DFT-r2SCAN gives cubic ZnS (F-43m) doped with Al on 3.12% of the Zn sites (8.0×10²⁰ cm⁻³) (periodically doped with neutral impurities, r2SCAN cell parameters from before doping) (remark: not checked against measurements; rough, as the carriers share unlike valleys) an average linear lattice strain if the cell were allowed to relax of 0.267 %, a Δa/a per unit doping concentration of 3.35 Å^3 and a calculated lattice-strain contribution to the doping-induced band gap change of -0.037 eV. RPBE predicts that zirconium(IV) carbide [Fm-3m, #225] (under uniaxial tension along [111], all other stress components relaxed) has a true stress at 1% tensile strain of 3.63 GPa, a true stress at 2.5% tensile strain of 9.07 GPa, a true stress at 5% tensile strain of 18.0 GPa, a true stress at 7.5% tensile strain of 26.5 GPa, a true stress at 10% tensile strain of 34.5 GPa and a true stress at 12.5% tensile strain of 41.7 GPa. LAK on r2SCAN geometries gives an O atom (bonded to 2 In and 2 Zn at 2.02 to 2.23 Å) in amorphous oxide with a metal composition of In:Ga:Zn = 5:1:6 (quenched structure 7, no defects) (remark: such values missed their lab check; a learned potential made the glass) a C_Q (e²qQ/h) of ¹⁷O of 3.35 MHz. LAK on r2SCAN geometries predicts that an In atom (bonded to 5 O and 1 H; to 6 O without the defect; 1.94 Å from the defect) at an O vacancy holding one H (charge +1; as H on metal; the missing O was bonded to 1 In and 2 Ga; nearest metals Ga at 1.7 Å, In at 2.0 Å, Ga at 2.6 Å, Ga at 3.3 Å and In at 3.4 Å) in amorphous InGaO_x (In/Ga = 1/2) (remark: such values missed their lab check, which had only other elements; a learned potential made the glass) has a C_Q(¹¹⁵In) of -302 MHz.